Simulation summary

compound	space group	case	functional	remark	E_vac − E_VBM [eV]
orthorhombic Ge₅Si	Imm2	(010) face, 18.0 Å film, hydrogen-capped	DFT (PBEsol)	-	4.29
orthorhombic NaNO₂	Imm2	(100) face, 5.3 Å film	LAK	-	5.62
trigonal ordered InTe₀.₅Se₀.₅	P3m1	atomically thin sheet, 3 layers	r²SCAN+D3(BJ)	doubtful	5.55
NaCl-type LiBr	-	(001) face, 16.2 Å film	DFT (PBEsol)	-	6.57
CdSe	-	(101̄0)-oriented slab, about 11 Å thick, with Te for the outermost Se	DFT-LDA	-	5.20
orthorhombic ordered Zr₀.₅Ti₀.₅O₂	Pmma	(100) face, 3.9 Å film	DFT (PBE)	-	7.21
KHS	P21/m	(100) surface, 8.4 Å film	PBE+D3	-	4.38
PtPdSe4	P21/c	(001) surface, 11.8 Å film	HSE06@PBE	-	5.17
SiSn	Imm2	(100) surface, 8.4 Å film, hydrogen-capped	DFT (PBEsol)	-	4.53
trigonal ZnSiP₂	P3m1	(112̄0) face, 7.5 Å film	PBE+D3(BJ)	-	5.18
rhombohedral ordered InP₀.₆As₀.₄	R3m	(112̄0) face, 8.6 Å film	r2SCAN meta-GGA	-	5.34
trigonal GeSiCSn	P3m1	(112̄0) face, 7.5 Å film	DFT (PBE)	-	4.55